Calculated properties

compound, space group, system, theory, remark, result
Br5IrRb2, P4/mmm, on the lattice of Cs2IrBr5, PBEsol, -, density of states N(E) averaged over approximately EF ± 0.2 eV 0.913 states/eV per atom
AlFeRu2, Fm-3m, -1.6% biaxial strain in the (110) plane, LDA, not the ground state, density of states N(E) averaged over approximately EF ± 0.2 eV 0.783 states/eV per atom; average vF 3.023 10⁵ m/s; spin polarization near EF 35.96 %; highest spin moment of any atom 2.420 μB; magneto-crystalline anisotropy energy per atom (positive values indicate an easy axis) -0.014 meV atom⁻¹; MAE density (easy axis if positive) -0.178 MJ/m³
Bi, P63/mmc, -, PBEsol, -, density of states N(E) averaged over approximately EF ± 0.2 eV 0.606 states/eV per atom; average vF 12.43 10⁵ m/s; energy difference ΔE with respect to the Pnma phase 49.79 meV atom⁻¹
AgMgSc2, Cmcm, -, WC, -, density of states N(E) averaged over approximately EF ± 0.2 eV 0.962 states/eV per atom
AuHf5Pt4, P4/mmm, -, HLE17, -, density of states N(E) averaged over approximately EF ± 0.2 eV 0.990 states/eV per atom
Ge4Si3C, R3m, +3% biaxial strain in the (11-20) plane, PBEsol, -, density of states N(E) averaged over approximately EF ± 0.2 eV 0.072 states/eV per atom; strain energy per atom 19.82 meV atom⁻¹; avg. in-plane stress (+ = tension) 5.364 GPa
Co4Ni3Ru, P2/m, -, PBEsol, -, density of states N(E) averaged over approximately EF ± 0.2 eV 1.294 states/eV per atom; spin polarization near EF -42.43 %; highest spin moment of any atom 1.697 μB
MnTa4, I4/m, on the lattice of Ta4Mo, v2-sregTM, -, density of states N(E) averaged over approximately EF ± 0.2 eV 0.905 states/eV per atom
Au3Mg4, I4/mmm, "+3.6% biaxial strain in the (110) plane, other dimensions held", PBEsol+SOC, -, density of states N(E) averaged over approximately EF ± 0.2 eV 0.339 states/eV per atom
β-GaTe, -, at 8 GPa, LDA, -, density of states N(E) averaged over approximately EF ± 0.2 eV 0.040 states/eV per atom
Al4CuIrNi2, R-3m, -, HISS+SOC, -, density of states N(E) averaged over approximately EF ± 0.2 eV 0.194 states/eV per atom
NbV5, P-3m1, "+2% uniaxial strain along [0001], other dimensions held", WC, -, density of states N(E) averaged over approximately EF ± 0.2 eV 1.728 states/eV per atom
AlCoRhZn, F-43m, -, r2SCAN, -, density of states N(E) averaged over approximately EF ± 0.2 eV 0.363 states/eV per atom; average vF 5.984 10⁵ m/s
AgBr6CuIr, R3, -2.4% biaxial strain in the (0001) plane, optPBE-vdW, -, density of states N(E) averaged over approximately EF ± 0.2 eV 0.874 states/eV per atom
ZrCoNiZn, F222, "+3% biaxial strain in the (110) plane, other dimensions held", MS0, -, density of states N(E) averaged over approximately EF ± 0.2 eV 0.502 states/eV per atom; average vF 3.910 10⁵ m/s
ZnScBi, P4/nmm, -, LDA, -, density of states N(E) averaged over approximately EF ± 0.2 eV 0.549 states/eV per atom
ordered Ta3Te1.5S0.5, Amm2, at 4 GPa, vdW-DF, doubtful, density of states N(E) averaged over approximately EF ± 0.2 eV 0.604 states/eV per atom
CuIrNb2Ti2, P4/mmm, on the lattice of Zr2Ti2IrCu, PBEsol, -, density of states N(E) averaged over approximately EF ± 0.2 eV 1.126 states/eV per atom
HfIrSi5, P4/mmm, on the lattice of HfIrGa5, HSE06, -, density of states N(E) averaged over approximately EF ± 0.2 eV 0.540 states/eV per atom
B2 RuAl, Pm-3m, -0.8% biaxial strain in the (110) plane, HSE06, -, density of states N(E) averaged over approximately EF ± 0.2 eV 0.617 states/eV per atom; average vF 6.822 10⁵ m/s; strain energy per atom 2.368 meV atom⁻¹; avg. in-plane stress (+ = tension) -3.690 GPa
bcc Mo, -, -2.25% biaxial strain in the (111) plane, TPSS, -, density of states N(E) averaged over approximately EF ± 0.2 eV 0.599 states/eV per atom; average vF 8.145 10⁵ m/s
As3MoNb, C2/m, -, GAM, -, density of states N(E) averaged over approximately EF ± 0.2 eV 0.470 states/eV per atom
CsHg, Pm-3m, -, HSE06, -, density of states N(E) averaged over approximately EF ± 0.2 eV 1.193 states/eV per atom; average vF 4.698 10⁵ m/s; Hill shear modulus 2.74 GPa; polycrystalline Young's modulus (Hill) 6.92 GPa; Poisson's ratio (Voigt–Reuss–Hill average) 0.262; longitudinal sound speed in the polycrystalline material 1.262 km s⁻¹
Co3NP, Cmcm, -, BLYP, -, density of states N(E) averaged over approximately EF ± 0.2 eV 0.310 states/eV per atom